First-principles data

Calculations on As<sub>4</sub>BTaZn<sub>2</sub> (space group I-4) with DFT (LDA) (remark: doubtful: it includes the strain energy of another functional's geometry) yield an enthalpy of formation of 0.12 eV/atom.
With PET-OMat-S (machine-learned potential), we obtain for In2AgSn (space group P4/mmm) an enthalpy of formation of 0.01 eV/atom.
Calculations on CdPb<sub>4</sub>Se<sub>5</sub> (space group I4/mmm) with PET-OMat-S (machine-learned potential) yield an enthalpy of formation of -0.53 eV/atom.
Calculations on Mo<sub>2</sub>N<sub>6</sub>WZr<sub>3</sub> (space group P3m1) with DFT-r2SCAN yield an enthalpy of formation of -0.92 eV/atom.
Calculations on SSeSn<sub>3</sub>Te (space group P3m1) with MS2 yield an enthalpy of formation of -0.34 eV/atom.
Calculations on Nb<sub>3</sub>Ni<sub>4</sub>Si<sub>4</sub>W (space group Pm) with MACE-MPA-0 (machine-learned potential) yield an enthalpy of formation of -0.64 eV/atom.
Calculations on a 2D sheet of BiScSeTe<sub>2</sub> with DFT-PBE yield an enthalpy of formation of -0.79 eV/atom.
With DFT-PBE, we obtain for CsF<sub>3</sub>Mo (space group Pm-3m) (remark: doubtful: it includes the strain energy of another functional's geometry) an enthalpy of formation of -1.75 eV/atom.
Calculations on O<sub>6</sub>PbSrZr<sub>2</sub> (space group Amm2) with DFT (LDA) yield an enthalpy of formation of -3.25 eV/atom.
With DFT-PBEsol, we obtain for normal spinel Ga<sub>2</sub>MnO<sub>4</sub> an enthalpy of formation of -1.82 eV/atom.
Calculations on PTi (space group P6<sub>3</sub>/mmc) with r2SCAN+rVV10 (remark: doubtful: it includes the strain energy of another functional's geometry) yield an enthalpy of formation of -1.32 eV/atom. In experiments on it, the formation enthalpy is -282.8 kJ/mol (298 K).
With SevenNet-l3i5 (machine-learned potential), we obtain for AgAuNi<sub>4</sub>Sn<sub>4</sub> (space group Pm) an enthalpy of formation of -0.17 eV/atom.
Calculations on NiPtV (space group Imm2) with DFT-PBE yield an enthalpy of formation of -0.44 eV/atom.
With PET-OMat-S (machine-learned potential), we obtain for Ir<sub>2</sub>Ni (space group Immm) an enthalpy of formation of -0.02 eV/atom.
Calculations on Pd4GeGa (space group P-6m2) with DFT (LDA) (remark: doubtful: it includes the strain energy of another functional's geometry) yield an enthalpy of formation of -0.54 eV/atom.
Calculations on C<sub>2</sub>SiSn (space group P3m1) with DFT-PBEsol yield an enthalpy of formation of 0.41 eV/atom.
Calculations on Cl<sub>6</sub>CuK<sub>3</sub>Na (space group R-3m) with PET-OMat-S (machine-learned potential) yield an enthalpy of formation of -1.64 eV/atom.
With SevenNet-0 (machine-learned potential), we obtain for Al<sub>2</sub>N<sub>4</sub>ScY (space group C2) an enthalpy of formation of -1.38 eV/atom.
With DFT-PBEsol, we obtain for CuNi (space group Cmmm) an enthalpy of formation of 0.06 eV/atom.
With DFT (LDA), we obtain for spinel Sc<sub>2</sub>Se<sub>4</sub>Zn (remark: doubtful: it includes the strain energy of another functional's geometry) an enthalpy of formation of -1.43 eV/atom.
Calculations on CrB4 (space group Pnnm) with WC yield an enthalpy of formation of -0.38 eV/atom.
Calculations on AgSe (space group Fm-3m) with DFT (LDA) yield an enthalpy of formation of -0.03 eV/atom.
With DFT-PBE, we obtain for NdTi2Co10 (space group Immm) an enthalpy of formation of -0.12 eV/atom.
Calculations on C<sub>3</sub>Si<sub>3</sub>Sn<sub>2</sub> (space group R3m) with PET-OMAD-S (machine-learned potential) yield an enthalpy of formation of 0.37 eV/atom.
With r2SCAN+rVV10, we obtain for SSeW (space group R3m) (remark: doubtful: it includes the strain energy of another functional's geometry) an enthalpy of formation of -0.77 eV/atom.
Calculations on Li<sub>2</sub>NbS<sub>6</sub>Sb (space group R-3) with DFT-PBE yield an enthalpy of formation of -0.67 eV/atom.
With DFT-r2SCAN, we obtain for HfN<sub>2</sub>Zr (space group P4/mmm) an enthalpy of formation of -1.91 eV/atom.
Calculations on a 2D sheet of GaTe with MACE-MPA-0 (machine-learned potential) yield an enthalpy of formation of -0.41 eV/atom.
Calculations on AlMo<sub>4</sub>Se<sub>8</sub> (space group F-43m) with PW91 (remark: doubtful: it includes the strain energy of another functional's geometry) yield an enthalpy of formation of -0.64 eV/atom.
Calculations on MoP (space group P6<sub>3</sub>/mmc) with DFT-PBE yield an enthalpy of formation of -0.63 eV/atom.
With DFT-PBE, we obtain for Ge<sub>4</sub>Si<sub>3</sub>Sn (space group Pm) an enthalpy of formation of 0.08 eV/atom.
With DFT-PBE, we obtain for HfO<sub>4</sub>Zr (space group P2<sub>1</sub>/c) an enthalpy of formation of -3.48 eV/atom.